| compound | symmetry | functional | result |
|---|---|---|---|
| potassium scandium hafnium telluride (K2Sc2HfTe6) | C2/m, monoclinic | r2SCAN+rVV10 | energy above the hull (EAH) 7 meV atom⁻¹; E_coh 4.25 eV/atom; calculated density 4.96 g/cm3; ΔHf (incl. SOC) -1.333 eV/atom |
| La6Mg5Ga intermetallic | Cmmm, orthorhombic | r2SCAN | ρλ along the worst axis 34.6 ×10⁻¹⁶ Ω m² |
| Pb2CeCl8 | C2/m | r2SCAN+rVV10 | hole eff. mass (8° from [10−1]) 1.8 m_0; hole eff. mass (30° from [101]) 11 m_0; hole effective mass along [010] 17 m_0 |
| scandium tin selenide (Sc4SnSe3) | I4/mmm, tetragonal | r2SCAN | volume 21.8 Å³/atom |
| YZnPS | R-3m, rhombohedral | r2SCAN+rVV10 | me* in the ab plane 0.29 m_0; effective mass of electrons along the crystallographic c axis 0.97 m_0 |
| strontium lead sulfide (SrPbS2) | P4/mmm, tetragonal | r2SCAN+rVV10 | me* in the ab plane 0.14 m_0; effective mass of electrons along the crystallographic c axis 0.75 m_0 |
| C12H2AgBr2N4 | P-1, triclinic | r2SCAN+rVV10 | Vzz(Ag) -13.5 ×10²¹ V/m²; asymmetry parameter of the electric field gradient at Ag 0.33 |
| MnNi14Al | P4/mmm | r2SCAN | Mn 3d partial density of states at the Fermi level per eV per Mn atom 0.35; Ni 3d partial density of states at the Fermi level per eV per Ni atom 1.14; Al 3p partial density of states at the Fermi level per eV per Al atom 0.25 |